Simulation summary

At the PBEsol level, FeNi$_{4}$Zn$_{3}$ [P4/mmm] (+1% isotropic strain within the (001) plane) shows a net magnetic moment of 0.4 μB per atom.
At the MVS level, MgMnSi [P4/nmm] (ε_[001] = +2.4%, uniaxial) shows a net magnetic moment of 0.9 μB per atom.
According to MS-PBEl, TaWCo$_{6}$ [Pmm2] has a net magnetic moment of 0.4 μB per atom.
According to OFR2, Cu$_{2}$VSeO$_{3}$ [Cm] has a net magnetic moment of 0.1 μB per atom.
At the BEEF-vdW level, AlCo$_{3}$Ag [R3m] shows a net magnetic moment of 0.9 μB per atom.
At the PBEsol level, Ta2VO6 [P42/mnm] (+2% biaxial strain in the (100) plane) (remark: not the ground state) shows a net magnetic moment of 0.3 μB per atom.
At the PBEsol level, MgFeIr$_{2}$ [Fm-3m] shows a net magnetic moment of 1.0 μB per atom.
According to HSE06, cesium manganese tribromide [Pm-3m] (using the CsMnCl$_{3}$ cell parameters) has a net magnetic moment of 0.0 μB per atom.
According to PBEsol+SOC, copper chromium disulfide [P6$_{3}$/mmc] has a net magnetic moment of 0.7 μB per atom.
According to SCAN0, GdBiSO$_{2}$ [Cm] has a net magnetic moment of 1.4 μB per atom.
According to HSE06, FePd$_{8}$Cu$_{2}$ [C2/m] (-2% isotropic strain within the (001) plane) has a net magnetic moment of 0.5 μB per atom.
According to r2SCAN, CaMnPH [P6$_{3}$mc] (using the CaCdPH cell parameters) has a net magnetic moment of 1.2 μB per atom.
At the LDA level, NiIn$_{2}$AlO$_{6}$ [R3] shows a net magnetic moment of 0.1 μB per atom.
According to HSE06, IrCo$_{2}$NiGa$_{4}$ [R-3m] has a net magnetic moment of 0.3 μB per atom.
At the r2SCAN level, Pd2Co3Ni2 [R3m] (-2% biaxial strain in the (11-20) plane) shows a net magnetic moment of 1.1 μB per atom.
At the r2SCAN level, FePbSi [Ima2] (remark: not the ground state) shows a net magnetic moment of 0.6 μB per atom.